First-principles data

Task: estimate the DFT-PBEsol result for Cl transport along the Σ11 (113)/[1-10] symmetric tilt grain boundary in face-centred cubic Ag (remark: the same calculation in r2SCAN missed its lab check).
Answer: segregation energy from its most stable site in bulk Ag (negative if bound) -0.24 eV